When Tl2PuSnTe4 (space group P2/m) is calculated with r2SCAN+rVV10, the mean Bader charge (Tl) is 0.46 e, the mean Bader charge (Pu) is 1.57 e, the mean Bader charge (Sn) is 0.76 e and the mean Bader charge (Te) is -0.81 e.
We ran r2SCAN on cubic Laves phase Co₂Zr and found that its mean Bader charge (Zr) is 1.41 e and its mean Bader charge (Co) is -0.70 e.